Simulation summary

We ran DD-RSH-CAM on substitutional nickel on the titanium site in tetragonal perovskite BaTiO3 (remark: the perfect host is probably unstable at 0 K; this charge state isn't settled) and found that its dNN(Ni–O) at q = -4 is 2.08 Å and its Δr(Ni) from the lattice site, q = -4 is 0.08 Å.
When an interstitial nickel atom in β-Ga2O3 is calculated with r2SCAN meta-GGA, the dNN(Ni–O) at q = +4 is 1.84 Å, the dNN(Ni–O) at q = +3 is 1.84 Å, the dNN(Ni–O) at q = +2 is 1.90 Å, the dNN(Ni–O) at q = +1 is 1.82 Å and the dNN(Ni–O) at q = 0 is 1.80 Å.
When an interstitial nickel atom in alpha-BeO is calculated with HSE06 hybrid DFT, the dNN(Ni–O) at q = +3 is 1.81 Å, the dNN(Ni–O) at q = +2 is 1.85 Å, the dNN(Ni–O) at q = +1 is 1.86 Å, the dNN(Ni–O) at q = 0 is 1.76 Å and the dNN(Ni–O) at q = -2 is 1.78 Å.
When substitutional nickel on the zirconium site in baddeleyite (ZrO2) is calculated with r2SCAN meta-GGA, the dNN(Ni–O) at q = -3 is 1.92 Å and the Δr(Ni) from the lattice site, q = -3 is 0.85 Å.
We ran HSE06 hybrid DFT on substitutional nickel on the titanium site in anatase (TiO2) (remark: this charge state isn't settled) and found that its dNN(Ni–O) at q = +4 is 1.81 Å, its Δr(Ni) from the lattice site, q = +4 is 0.52 Å, its dNN(Ni–O) at q = +2 is 1.81 Å, its Δr(Ni) from the lattice site, q = +2 is 0.16 Å, its dNN(Ni–O) at q = -1 is 1.85 Å and its Δr(Ni) from the lattice site, q = -1 is 0.00 Å.
When substitutional nickel on the strontium site in cubic perovskite SrTiO3 is calculated with r2SCAN meta-GGA (remark: this charge state isn't settled), the dNN(Ni–O) at q = 0 is 1.87 Å and the Δr(Ni) from the lattice site, q = 0 is 1.51 Å.